First-principles data

Compound	Case	Theory	Remark	Result
N diffusion along the Σ7 (321)[-111] symmetric tilt grain boundary in bcc Mo	-	r²SCAN	this method missed its lab check	activation energy for migration of interstitial N along [-111] 0.44 eV; activation energy for migration of interstitial N along [1-45] 2.16 eV
grain-boundary diffusion of N along the Σ11 (113)[1-10] symmetric tilt boundary of fcc Ag	-	PBEsol	the same calculation in r2SCAN missed its lab check	activation energy for migration of interstitial N along [1-10] 0.79 eV; activation energy for migration of interstitial N along [33-2] 0.94 eV
N diffusion along the coincidence interface of Ir(111) with O-terminated α-quartz SiO2(0001)	matched at 13:4 surface cells, rotated by 13.9°, SiO2 strained by -0.4% and -0.4%	RPBE	the same calculation in r2SCAN missed its lab check; an idealized interface; some host atoms leave their sites in the lowest form	activation energy for migration of interstitial N along [-101] 1.66 eV; activation energy for migration of interstitial N along [1-21] 1.66 eV
grain-boundary diffusion of N in the Σ9 (114)[1-10] symmetric tilt boundary of bcc W	-	r²SCAN	this method missed its lab check	activation energy for migration of interstitial N along [1-10] 0.94 eV; activation energy for migration of interstitial N along [22-1] 2.99 eV